DFT results

With r²SCAN+rVV10, we obtain for Cs2InCl5 (space group P4/mmm) a volume of 34.4 A^3/atom.
With r²SCAN+rVV10, we obtain for NaLiGeS3 (space group P31) a calculated E_g of 2.82 eV.
With DFT (r2SCAN), we obtain for CsTiF4 (space group P4/nmm) a ΔE_f of -3.53 eV atom⁻¹.
Calculations on Lu3GeB (space group Pm-3m) with DFT (r2SCAN) yield a calculated E_g of 0.00 eV.
Calculations on Pb2CrVO6 (space group P21/m) with r²SCAN+U yield a density of 7.31 g/cc and a ΔE vs. competing phases of 36 meV/atom.
With r²SCAN+U, we obtain for K5Mo11O31 (space group P1) a ΔE_f of -2.03 eV atom⁻¹.
With r²SCAN+U+rVV10, we obtain for Ag2MoCl4 (space group P4/mcc) a maximum atomic magnetic moment μ_max of 2.62 Bohr magnetons, a μ_0M of 0.00 T and an E(lowest non-FM order) − E(FM) of -207 meV per magnetic atom.
With DFT (r2SCAN), we obtain for CaEuAs (space group R3m) a maximum atomic magnetic moment μ_max of 6.90 Bohr magnetons, a μ_0M of 0.85 T, an abs((N_↑ − N_↓)/(N_↑ + N_↓)) at E_F of 74 % and an E(lowest non-FM order) − E(FM) of 5 meV per magnetic atom.
Calculations on ZrNi2Si2 (space group I4/mmm) with r²SCAN+rVV10 yield a ΔE_f of -0.86 eV atom⁻¹.
Calculations on LaTiO3 (space group R-3c) with r²SCAN+U yield a density of 6.22 g/cc and a ΔE vs. competing phases of 11 meV/atom.
With r²SCAN with spin-orbit coupling, we obtain for SiAsH (space group R-3) a VB-edge spin splitting Δ_v from r2SCAN of 0.000 meV, a Rashba spin-orbit coupling strength at the top of the valence band in r2SCAN of 0.00 eV Å, a r2SCAN spin splitting at the conduction band minimum of 0.000 meV, an α_R (CBM, r2SCAN) of 0.00 eV Å and a valence-band-edge valley splitting calculated with r²SCAN of 0.000 meV.
With DFT (r2SCAN), we obtain for MoOs6Si3 (space group P4mm) a density of 16.44 g/cc, a ΔE vs. competing phases of 75 meV/atom, a crystal binding energy relative to isolated atoms of 7.01 eV atom⁻¹ and an electronic density of states at the Fermi level N(E_F) of 0.41 per eV per atom.
Calculations on Na2TcO4 (space group Fd-3m) with DFT (r2SCAN) yield a density of 3.73 g/cc, a ΔE vs. competing phases of -4 meV/atom, a crystal binding energy relative to isolated atoms of 4.61 eV atom⁻¹ and an electronic density of states at the Fermi level N(E_F) of 0.39 per eV per atom.
Calculations on BaPd4Sn2 (space group I4/mcm) with DFT-PBE yield a volume of 21.5 A^3/atom.
Calculations on MnSnO4 (space group P2/c) with r²SCAN+U yield a total magnetic moment per atom of 0.00 μB per atom.
With hybrid DFT (HSE06), we obtain for LiMgPS4 (space group I-4) a calculated minimum direct band gap of 4.08 eV.
With DFT (r2SCAN), we obtain for RbTbZnTe3 (space group Cmcm) (remark: 4f moments left out) a total magnetic moment per atom of 0.00 μB per atom.
Calculations on Li2AgLuCl6 (space group P312) with DFT (r2SCAN) yield a total magnetic moment per atom of 0.00 μB per atom.
With DFT-PBE, we obtain for CsLaAlAsTe2 (space group Cmcm) a volume of 37.2 A^3/atom.
Calculations on BeNiCo3O8 (space group R3m) with r²SCAN+U yield a ΔE_f of -1.26 eV atom⁻¹.
Calculations on Na11Pd2Au7 (space group C2/m) with DFT (r2SCAN) yield a ΔE_f of -0.28 eV atom⁻¹.
With an optimally tuned hybrid (PBE-based), we obtain for Rb2MgH4 (space group Pnma) a tuned amount of Fock exchange in the short range of 49.0 % and a spatial spread of the Wannier orbital on which the hybrid functional is tuned of 3.93 Å².
With r²SCAN+rVV10, we obtain for TbHTe (space group P-6m2) (remark: 4f moments left out) a total magnetic moment per atom of 0.00 μB per atom.
With hybrid DFT (HSE06), we obtain for KNa2Zn3P3 (space group P6_3/mmc) a calculated minimum direct band gap of 1.83 eV.